Zn3Sc [P63/mmc]
functional: AM05
atomic volume: 15.6 Å^3/atom

Al4NPAs2 [P-4m2]
functional: r2SCAN meta-GGA
harmonic mean of the directional hole effective masses: 0.328 m_e